TiW4TaN6 (space group P-6m2, No. 187) | MACE-MPA-0 (machine-learned potential) | mean atomic volume: 10.0 A^3/atom
Pb2BiScBa2O9 (space group Cmmm, No. 65) | mTASK | computed energy band gap: 1.51 eV